hexagonal CsF6Ga3O6Se2 in P63mc, 300 K
functional: DFT-r2SCAN
frequency below which heat is carried in 100 nm grains (50%): 47 cm-1
frequency below which heat is carried in 100 nm grains (90%): 275 cm-1